Computed values

crystal & symmetry & functional & vacuum work function [eV] \\
\hline
(001)-oriented BiNb₂S₄ surface & #12 & r²SCAN+rVV10 & 6.1 \\